Within DFT-r2SCAN, Sr5Ag2F12 (space group C2/m) is found to have an E_form of -3.49 eV/atom.